Calculated properties

a-InGaZnO4 cooled at a rate of 3 × 10¹² K/s, O atom (bonded to 1 In, 1 Ga and 1 Zn; 3.80 Å from the defect) at interstitial H (charge -1; as a hydroxyl; nearest metals Zn at 2.5 Å, Zn at 2.6 Å, Ga at 2.7 Å, Zn at 2.8 Å and Ga at 3.2 Å); HSE06 on r²SCAN geometries (remark: such values missed their lab check; a learned potential made the glass; metals trap two of the electrons, and in HSE06 such forms are almost never as stable as charge +1; includes a lasting rearrangement of the glass); quadrupole coupling C_Q of ¹⁷O: 4.67 MHz